Task: estimate the r²SCAN+U shifted to the HSE06 gap result for CrNO₅Ta₂ (Pc, No. 7).
Answer: photon energy hν at the 1 per micron onset of direct absorption 3.73 eV, calculated offset of the absorption onset above the band gap 0.33 eV, photon energy hν at the 10 per micron onset of direct absorption 3.93 eV, 589 nm absorption coefficient due to k-conserving transitions 0.00 per μm and ideal PCE at 0.5 μm absorber thickness (direct transitions only) 0.7 %

Q: What does r²SCAN give for intermetallic Hf₅MnFe₄ (P4/mmm, No. 123)?
A: The number of electrons in occupied 5d states per Hf atom is 3.2, the occupied Hf 5d band centre relative to E_F is -2.28 eV, the number of electrons in occupied 3d states per Mn atom is 5.7, the occupied Mn 3d band centre relative to E_F is -2.29 eV, the number of electrons in occupied 3d states per Fe atom is 6.9 and the occupied Fe 3d band centre relative to E_F is -1.58 eV.

Task: estimate the r²SCAN result for Y2Rh2In (C2/c).
Answer: average Bader volume of Y 16.1 Å3, average Bader volume of Rh 25.3 Å3 and average Bader volume of In 24.0 Å3

Q: What does HSE give for rubidium manganese gallium fluoride (RbMnGaF₆) (P312, No. 149)?
A: The calculated minimum direct band gap is 5.08 eV.

Q: What does r²SCAN+U give for copper platinum oxide (Cu₂Pt₃O₈) (C2/m, No. 12)?
A: The E above hull is 79 meV per atom, the crystallographic density D_x is 9.43 g/cm3 and the DFT+SOC formation energy is -0.694 eV atom⁻¹.

Q: What does r²SCAN+U+rVV10 give for Cl₇SV₃ (Cm, No. 8)?
A: The m*_DOS,h is 8.1 m₀, the effective density of states at the valence band edge at 300 K is 5.8e+20 cm⁻³ and the energy separation to the next valence band of the same spin is 0.04 eV.

Q: What does r²SCAN+U give for potassium strontium nickel fluoride (K₃SrNi₂F₉) (P-3m1, No. 164)?
A: The electron effective mass is 22.00 m₀.

Q: What does r²SCAN give for Sc4Ru2CuZn (R-3m)?
A: The shear modulus is 43.9 GPa, the Young's modulus is 117 GPa, the ν is 0.34, the crystallographic density D_x is 6.29 g/cm3, the bulk modulus −V(∂P/∂V) is 121 GPa and the A^U is 0.12.

Task: estimate the r²SCAN+U result for Cl₂F₅Mn₂Rb₃ (I4/mmm, No. 139).
Answer: number of electrons in occupied 4p states per Rb atom 6.0, centre of gravity of the occupied Rb 4p states with respect to the top of the valence band -8.95 eV, number of electrons in occupied 3d states per Mn atom 5.1, centre of gravity of the occupied Mn 3d states with respect to the top of the valence band -1.80 eV, number of electrons in occupied 3p states per Cl atom 5.7 and centre of gravity of the occupied Cl 3p states with respect to the top of the valence band -1.76 eV

Task: estimate the r²SCAN result for Y2ScAgN (P4/mmm).
Answer: Y 4d partial density of states at the Fermi level per eV per Y atom 0.64, Sc 3d partial density of states at the Fermi level per eV per Sc atom 0.50, Ag 4d partial density of states at the Fermi level per eV per Ag atom 0.078 and N 2p partial density of states at the Fermi level per eV per N atom 0.011

Task: estimate the r²SCAN+rVV10 shifted to the HSE06 gap result for indium selenide (In₇Se₁₀) (R32, No. 155).
Answer: long-wavelength limit of the optical refractive index n_∞ 2.58, high-frequency dielectric constant ε_∞ 6.64, refractive index n (λ = 589 nm) 2.87, long-wavelength refractive-index anisotropy 0.022, Δn at 589 nm 0.073 and photon energy hν at the 1 per micron onset of direct absorption 2.20 eV

Q: What does r²SCAN+rVV10 give for C4H7LiO6 (P21/c)?
A: The hole mass along an axis tilted 20° from [101] is 32 m₀ and the effective hole mass along a direction 22° from the a axis is 38 m₀.

Task: estimate the r²SCAN result for Sr3In2 (C2/c).
Answer: calculated E_gap 0.00 eV

Q: What does r²SCAN give for intermetallic LaAgIn₆ (P4/mmm, No. 123)?
A: The number of electrons in occupied 5s states per In atom is 1.1, the occupied In 5s band centre relative to E_F is -6.07 eV, the number of electrons in occupied 5p states per In atom is 2.1 and the occupied In 5p band centre relative to E_F is -3.31 eV.

Q: What does r²SCAN give for intermetallic YRhGa₆ (P4/mmm, No. 123)?
A: The N(E_F) is 0.28 per eV per atom.

Q: What does r²SCAN give for intermetallic V₂CoNi₆ (Fmmm, No. 69)?
A: The Drude plasma frequency is 2.56 eV, the rms Fermi velocity ⟨v_F²⟩^(1/2) is 1.97 ×10⁵ m/s, the interconnect figure of merit ρλ is 16.6 ×10⁻¹⁶ Ω m², the min. plasma freq. is 1.74 eV, the plasma frequency along the direction where it is highest is 2.97 eV and the resistivity × MFP along the best axis is 12.6 ×10⁻¹⁶ Ω m².